Crystal & Symmetry & Case & experiment & Method & Computed band gap [eV] \\
\hline
trigonal BaLa$_{2}$Se$_{3}$ & P$\bar{3}$m1 & - & - & TASK & 0.00 \\
trigonal RbPtO$_{6}$Cl & P312 & - & - & DFT-LDA & 1.59 \\
orthorhombic Na$_{2}$PbI$_{4}$ & Cmmm & - & - & hybrid DFT (HSE06) & 3.60 \\
orthorhombic La$_{2}$PdGe & Amm2 & - & - & r2SCAN+SOC & 0.00 \\
In4Se3S & R3m & +2% biaxial strain in the (0001) plane & - & r2SCAN+D3(BJ) & 0.56 \\
orthorhombic TiIrRhPt & Pmmm & +3% [100] uniaxial strain & - & hybrid DFT (HSE06) & 0.00 \\
rhombohedral ordered Zr$_{0.5}$Ti$_{0.5}$Sb & R$\bar{3}$m & - & - & hybrid DFT (HSE06) & 0.00 \\
cubic Mg$_{3}$Er & Fm$\bar{3}$m & - & - & hybrid DFT (HSE06) & 0.00 \\
cubic Ga$_{3}$BN$_{4}$ & P$\bar{4}$3m & - & - & hybrid DFT (HSE06) & 3.87 \\
In3AsS2 & C2/m & - & - & hybrid DFT (HSE06) & 0.00 \\
monoclinic Cd$_{3}$Hg$_{3}$Se$_{2}$Te$_{4}$ & Cm & - & - & MS1 & 0.00 \\
trigonal Al$_{3}$PAs$_{2}$ & P3m1 & +2% [1$\bar{1}$00] uniaxial strain, lateral dimensions fixed & - & hybrid DFT (HSE06) & 2.04 \\
monoclinic ordered Cs$_{2}$Si$_{0.5}$Ge$_{0.5}$S$_{3}$ & Cm & - & - & DD-r2SCANH & 4.99 \\
rhombohedral SrAg$_{2}$PbCl$_{6}$ & R$\bar{3}$ & 3 GPa & - & GW (G0W0@PBE) & 4.65 \\
Cu2CdSiSe2Te2 & C2 & - & - & hybrid DFT (HSE06) & 1.36 \\
defect zinc-blende Si$_{3}$P$_{4}$ & - & - & - & TPSS & 0.50 \\
orthorhombic Hf$_{2}$Sn & Cmmm & -1% isotropic strain within the (100) plane & - & HSEsol & 0.00 \\
orthorhombic ordered Sn$_{0.5}$Si$_{0.5}$O$_{2}$ & Cmmm & 5 GPa & - & DD-r2SCANH & 5.66 \\
rhombohedral ordered In$_{0.5}$Al$_{0.5}$N & R$\bar{3}$m & +1.2% isotropic strain within the (0001) plane & In0.5Al0.5N (alloy, wurtzite, P63mc): optical gap = 2.56 eV (film, sputtered on sapphire, degenerate n-type 10^20-10^21 cm-3, Burstein-Moss shifted) & DFT (r2SCAN) & 2.30 \\
tetragonal MoCo & P4/mmm & -2% isotropic strain within the (001) plane & - & hybrid DFT (HSE06) & 0.00 \\
tetragonal Sc$_{3}$Pd$_{2}$Ni & P4/mmm & -3% [110] uniaxial strain, lateral dimensions fixed & - & hybrid DFT (HSE06) & 0.00 \\
GaAl3As3Sb & P3m1 & -2.4% biaxial strain in the (0001) plane & - & MS2 & 0.69 \\
hexagonal Sc$_{6}$PtAl$_{2}$ & P$\bar{6}$2m & keeping the Hf$_{6}$PtAl$_{2}$ lattice & - & DFT (r2SCAN) & 0.00 \\
hexagonal Y$_{2}$ScAl$_{6}$ & P6/mmm & keeping the Y$_{2}$ScGa$_{6}$ lattice & - & DFT-LDA & 0.00 \\